Task: estimate the DFT-r2SCAN result for MoAl3(51-2) in C2/m (terminated by MoAl3 over MoAl3).
Answer: direction-averaged surface stress (tensile positive) 2.9 N/m

Q: What does DFT-r2SCAN give for La8Nb7O22(100) in Ccc2 (terminated by 4 O over 4 La)?
A: The direction-averaged surface stress (tensile positive) is 3.8 N/m.

Task: estimate the r2SCAN+rVV10 result for the (101) surface of La2BiN in P4/nmm (ending in La over N).
Answer: direction-averaged surface stress (tensile positive) 0.5 N/m

Task: estimate the DFT-r2SCAN result for the (010) surface of MnSnSb2O8 in Cmmm (ending in 2 O over MnSnSb2O4).
Answer: direction-averaged surface stress (tensile positive) 1.6 N/m

Q: What does DFT-r2SCAN give for Sc2Zn3(010) in Cmcm (terminated by Sc over Zn)?
A: The direction-averaged surface stress (tensile positive) is 1.0 N/m.

Task: estimate the DFT-r2SCAN result for MgFeIr4Ga2(101) in P4/mmm (terminated by half a plane of MgFe over 2 Ir).
Answer: direction-averaged surface stress (tensile positive) 1.8 N/m

Task: estimate the r2SCAN+rVV10 result for C3H4KN7O(100) in P2_1 (terminated by 2 H over CN (out of CH2N), half a plane of N4O2, C, 2 H (out of CH2N) and C).
Answer: direction-averaged surface stress (tensile positive) 0.1 N/m

Task: estimate the DFT-r2SCAN result for the (110) surface of Tb2Cu2In in P4/mbm (ending in half a plane of In over Tb).
Answer: direction-averaged surface stress (tensile positive) 0.6 N/m